Calculated properties

| Formula | System | Theory | Remark | Result |
|---|---|---|---|---|
| amorphous InGaZnO$_{4}$ | native O interstitial, site-averaged | hybrid DFT (HSE06) | this method missed its lab check; a learned potential made the glass; often inside a band | vertical charge transition level above the VBM, charge +1 to 0 3.09 eV; vertical charge transition level below the CBM, charge +1 to 0 -0.40 eV; vertical charge transition level above the VBM, charge -1 to -2 3.25 eV; vertical charge transition level below the CBM, charge -1 to -2 -0.56 eV |
| a-Te33.33O66.67 (at.%) | tellurium-site molybdenum (MoTe), mean over sites | hybrid DFT (HSE06) | this method missed its lab check; a learned potential made the glass; only 3 of 6 sites gave a value | vertical charge transition level above the VBM, charge +1 to 0 3.44 eV; vertical charge transition level below the CBM, charge +1 to 0 0.47 eV |
| a-Zn20Sn20O60 (at.%) | tin vacancy (VSn), mean over sites | hybrid DFT (HSE06) | this method missed its lab check; a learned potential made the glass; only 3 of 6 sites gave a value | vertical charge transition level above the VBM, charge -4 to -3 0.82 eV; vertical charge transition level below the CBM, charge -4 to -3 1.69 eV |
| a-Al25Hf12.5O62.5 (at.%) | cobalt interstitial (Co_{i}), mean over sites | hybrid DFT (HSE06) | this method missed its lab check; a learned potential made the glass | vertical charge transition level above the VBM, charge +1 to +2 1.78 eV; vertical charge transition level below the CBM, charge +1 to +2 3.96 eV; vertical charge transition level above the VBM, charge 0 to +1 2.96 eV; vertical charge transition level below the CBM, charge 0 to +1 2.81 eV |